Simulation summary

At the r²SCAN+rVV10 level, Ca+Ge co-substituted rocksalt AlN (cation-site fractions: 12.5% Ca, 12.5% Ge) (stress-free, one quasi-random Al36Ca6Ge6N48 cell) shows an ECN of Al of 5.7, an average length of bonds to Al of 2.047 angstrom, an ECN of Ge of 5.7, an average length of bonds to Ge of 2.034 angstrom, an ECN of Ca of 5.9 and an average length of bonds to Ca of 2.241 angstrom. At the r²SCAN+rVV10 level, ZB Al₀.₇₅Sc₀.₂₅N containing 16.7% indium (cation basis) (stress-free, one quasi-random Al28Sc12In8N48 cell) shows an ECN of Al of 4.0, an average length of bonds to Al of 1.915 angstrom, an ECN of Sc of 4.0, an average length of bonds to Sc of 2.071 angstrom, an ECN of In of 4.0 and an average length of bonds to In of 2.135 angstrom.